Computed values

| crystal | system | functional | remark | La–N distance to the 4 nearest N neighbors [Å] | force constant k of the La–N stretch (4 nearest N atoms) [eV/Å²] |
|---|---|---|---|---|---|
| cubic BN | point defect La(B), neutral charge state | HSE06 | from a small supercell, whose images affect the defect strongly | 2.03 | 23.8 |